Simulation summary

thiourea (CH4N2S) phase VI
functional: DD-r2SCANH
theoretical smallest direct gap: 6.154 eV

monoclinic RbLi3Ga4H4 [Pm, No. 6]
functional: HSE06
theoretical smallest direct gap: 0.805 eV